Computed values

r2SCAN+SOC run on TaTiAl8 (P2/m), boron atom occupying an aluminum lattice site (site 1 of 4), 1 in 32 (remark: doubtful: it includes the strain energy of another functional's geometry) finished: substitutional energy = 1.63 eV
PET-OMAD-S (machine-learned potential) run on Co3NiSi8 (Pm-3m), zinc atom occupying a silicon lattice site, 1 in 16 finished: substitutional energy = 1.08 eV
WC run on MgHg2STe2 (P3m1), antimony atom occupying a magnesium lattice site, 1 in 4 (remark: doubtful: it includes the strain energy of another functional's geometry) finished: substitutional energy = 2.91 eV
DFT (LDA) run on SnSTe (P3m1), Bi substituting for Te (site 2 of 2), 1 in 8 finished: substitutional energy = 0.09 eV
PBE+D3(BJ) run on Au5Sb (R32), arsenic atom occupying an antimony lattice site, 1 in 4 (remark: doubtful: it includes the strain energy of another functional's geometry) finished: substitutional energy = 0.25 eV
DFT-PBE run on Sc3YAl2N6 (C2), Mg substituting for Al (6-fold site), 1 in 6 finished: substitutional energy = 1.27 eV
DFT-PBE run on ScCd3 (P63/mmc), Lu substituting for Sc, 1 in 6 (remark: doubtful: it includes the strain energy of another functional's geometry) finished: substitutional energy = 0.10 eV
DFT-PBEsol run on Ga2Al4As2PSb3 (Pm), tin atom occupying a gallium lattice site (next to 1 As, 1 P and 2 Sb), 1 in 4 (remark: doubtful) finished: substitutional energy = 0.98 eV